Al<sub>3</sub>AuRu<sub>2</sub> [Cmmm, orthorhombic] | DFT-r2SCAN | enthalpy of formation: -0.70 eV atom⁻¹
Th<sub>4</sub>PSe<sub>4</sub> [C2/m, monoclinic] | r2SCAN+rVV10 | enthalpy of formation: -1.87 eV atom⁻¹
AlCu<sub>2</sub>Pt<sub>3</sub> [Cmmm, orthorhombic] | DFT-r2SCAN | enthalpy of formation: -0.57 eV atom⁻¹
C<sub>10</sub>H<sub>8</sub>BiCl<sub>3</sub>N<sub>2</sub> [P-1, triclinic] | r2SCAN+rVV10 | enthalpy of formation: -0.20 eV atom⁻¹
NpBr<sub>2</sub>Cl<sub>2</sub> [Cmmm, orthorhombic] | r2SCAN+rVV10 | enthalpy of formation: -1.87 eV atom⁻¹
RuFe<sub>2</sub>Mn [F-43m, cubic] | DFT-r2SCAN | enthalpy of formation: 0.06 eV atom⁻¹
ScAg<sub>4</sub>Y<sub>3</sub>S<sub>8</sub> [R-3m, rhombohedral] | r2SCAN+rVV10 | enthalpy of formation: -1.50 eV atom⁻¹
CoFr<sub>2</sub>S<sub>2</sub> [Ibam, orthorhombic] | r2SCAN+rVV10 | enthalpy of formation: -1.01 eV atom⁻¹
PdRh<sub>4</sub>B<sub>2</sub> [Ima2, orthorhombic] | DFT-r2SCAN | enthalpy of formation: -0.19 eV atom⁻¹
Sn<sub>3</sub>Nb [Imm2, orthorhombic] | DFT-r2SCAN | enthalpy of formation: 0.04 eV atom⁻¹
NaTiO<sub>5</sub>P [Pna2<sub>1</sub>, orthorhombic] | DFT-r2SCAN | enthalpy of formation: -2.79 eV atom⁻¹
Zn<sub>5</sub>Cu<sub>6</sub>Ti [Cmmm, orthorhombic] | DFT-r2SCAN | enthalpy of formation: -0.10 eV atom⁻¹
CoCaC<sub>2</sub> [Cc, monoclinic] | DFT-r2SCAN | enthalpy of formation: -0.11 eV atom⁻¹
Cd<sub>5</sub>O<sub>6</sub>H<sub>2</sub> [P-3m1, trigonal] | r2SCAN+rVV10 | enthalpy of formation: -1.25 eV atom⁻¹
PtFe<sub>2</sub>Ti [P4/mmm, tetragonal] | DFT-r2SCAN | enthalpy of formation: -0.42 eV atom⁻¹
Ir<sub>4</sub>RhLa<sub>8</sub> [R-3m, rhombohedral] | DFT-r2SCAN | enthalpy of formation: -0.70 eV atom⁻¹
InAu<sub>10</sub>Sr [Pmmm, orthorhombic] | DFT-r2SCAN | enthalpy of formation: -0.25 eV atom⁻¹
Nb4CAs2 [Pbam] | DFT-r2SCAN | enthalpy of formation: -0.66 eV atom⁻¹
CuSc<sub>8</sub>C<sub>4</sub> [I4/m, tetragonal] | DFT-r2SCAN | enthalpy of formation: -0.45 eV atom⁻¹
Cu3Ag [C2/m] | DFT-r2SCAN | enthalpy of formation: 0.10 eV atom⁻¹
Pu<sub>2</sub>NpRb<sub>2</sub>Se<sub>6</sub> [C2/m, monoclinic] | r2SCAN+rVV10 | enthalpy of formation: -1.76 eV atom⁻¹
Ga<sub>3</sub>Zn<sub>2</sub>Ag<sub>3</sub> [P-1, triclinic] | DFT-r2SCAN | enthalpy of formation: 0.06 eV atom⁻¹
C<sub>15</sub>H<sub>11</sub>FN<sub>2</sub>O<sub>3</sub>S [P-1, triclinic] | r2SCAN+rVV10 | enthalpy of formation: -0.22 eV atom⁻¹
Mn<sub>4</sub>Sm<sub>8</sub>Ba<sub>5</sub>O<sub>21</sub> [I4/m, tetragonal] | r2SCAN+U | enthalpy of formation: -3.22 eV atom⁻¹